Computed values

- GaN₄Sc₂Y (space group Cmmm): r2SCAN hole mass (harmonic mean over directions) 0.401 m_e
- ordered Ga₀.₅Al₀.₅Sb (space group P4̄m2), -1.2% biaxial strain in the (001) plane: LDA hole mass (harmonic mean over directions) 0.073 m_e